{"formula": "Sr2Tl3Bi3", "sg": "Fmmm", "xc": "r2SCAN meta-GGA", "net magnetic moment μ [μB/atom]": 0.00}
{"formula": "Co2O(AsO4)", "sg": "No. 15", "xc": "r²SCAN+U", "remark": "the magnetic order is undecided", "net magnetic moment μ [μB/atom]": 0.25}
{"formula": "CaBi2O6", "sg": "P-31m", "xc": "DFT (PBE)", "net magnetic moment μ [μB/atom]": 0.00}
{"formula": "Rb2KInF6", "sg": "No. 131", "xc": "r2SCAN meta-GGA", "net magnetic moment μ [μB/atom]": 0.00}